crystal	system	functional	remark	result
substrate-free film of 6 cation layers cut parallel to (100) from crystalline GeO$_{2}$ of the α-PbO$_{2}$ structure type (Pbcn)	indexed on a 4.3 × 5.3 × 4.8 Å cell, with 1 H2O taken up on each face per 25 Å² cell	r2SCAN on r2SCAN+rVV10 geometries	the same calculation in r2SCAN+rVV10 missed its lab check	surface formation energy (mean of both faces, relative to the crystal and free H2O at 0 K) 0.5 J m⁻²; adsorption energy per H$_{2}$O relative to the bare film (negative if favorable) -2.061 eV
zb-ZnO (F-43m) (110) free-standing film of 10 cation layers	indexed on a 4.5 × 4.5 × 4.5 Å cell, 2×2 cell, with 3 HF taken up on each face per 58 Å² cell	r2SCAN+rVV10	not checked against measurements	surface formation energy (mean of both faces, relative to the crystal and free HF at 0 K) -0.2 J m⁻²; total energy referenced to the bulk P63mc wurtzite crystal and isolated HF molecules (T = 0 K) -13.6 meV per cation; ΔE of the parent bulk phase versus wurtzite (P63mc) 17.1 meV per cation; adsorption energy per HF relative to the bare film (negative if favorable) -1.834 eV
free-standing (111)-cut slab of CaF₂-type CeO$_{2}$ (Fm-3m) containing 5 cation planes	at +2% biaxial strain, bare	LDA on r2SCAN+rVV10 geometries	not checked against measurements	surface formation energy (mean of both faces, relative to the equally strained crystal) 1.1 J m⁻²; energy relative to the bulk cubic (fluorite, Fm-3m) phase without strain 421.4 meV per cation; energy of the equally strained crystal that it was cut from relative to the bulk cubic (fluorite, Fm-3m) phase without strain 49.8 meV per cation; absolute difference in E$_{vac}$ between the top and bottom surfaces 0.00 eV
a free-standing (010) film of 4 cation layers cut from polar orthorhombic (Pca21) Hf0.5Zr0.5O2	polar axis c, Hf and Zr in alternate planes, with 2 H2O taken up on each face per 27 Å² cell	HSE06 on r2SCAN+rVV10 geometries	the same calculation in r2SCAN+rVV10 missed its lab check	surface formation energy (mean of both faces, relative to the crystal and free H2O at 0 K) -0.1 J m⁻²
free-standing rutile (P42/mnm) TiO$_{2}$(110) slab with 4 cation layers	2×1 cell, with 1 × (3 O replaced by 2 N) on each face per 38 Å² cell	LDA on r2SCAN+rVV10 geometries	not checked against measurements	surface formation energy (mean of both faces, relative to the crystal and free NH3 and H2O at 0 K) 2.7 J m⁻²; substitution energy relative to the bare film per 3 O replaced with 2 N, with NH$_{3}$ as reactant and H$_{2}$O as product (negative if favourable) 4.718 eV; absolute difference in E$_{vac}$ between the top and bottom surfaces 0.00 eV
slab model of the antipolar orthorhombic Pbca ZrO$_{2}$ (210) surface (free-standing, 12 cation layers)	indexed on a 10.1 × 5.3 × 5.1 Å cell, bare	LDA on r2SCAN+rVV10 geometries	not checked against measurements	surface formation energy (mean of both faces) 1.7 J m⁻²; energy with respect to the bulk monoclinic (P21/c) phase 354.4 meV per cation; polymorph energy of the bulk from which the slab was cut, measured from the monoclinic (P21/c) bulk 26.4 meV per cation; absolute difference in E$_{vac}$ between the top and bottom surfaces 0.00 eV
slab model of the orthorhombic Pbcn HfO$_{2}$ (111) surface (free-standing, 5 cation layers)	indexed on a 4.9 × 5.7 × 5.2 Å cell, at +1.5% biaxial strain, bare	one-shot HSE06 on r2SCAN+rVV10 orbitals and geometries	not checked against measurements; it may have no barrier to the lower form; only metastable	surface formation energy (mean of both faces, relative to the equally strained crystal) 1.3 J m⁻²; total energy referenced to the zero-strain bulk monoclinic phase (space group P21/c) 496.5 meV per cation